When LiAuC2 [P-6m2] is calculated with TASK, the calculated minimum direct energy gap is 2.501 eV.
We ran hybrid DFT (HSE06) on Fe$_{6}$PtPdNi$_{2}$ [P4mm] and found that its density of electronic states g(E) within roughly 0.4 eV on either side of the Fermi level is 0.342 states/eV per atom, its spin polarisation near the Fermi level is -38.78 % and its maximum spin magnetic moment on a single atom is 3.514 μ_B.